We ran PBEsol on the (100) facet of monoclinic Co2GeSi (space group No. 4) (4.5 Å film) and found that its γ_surf is 1.73 J/m².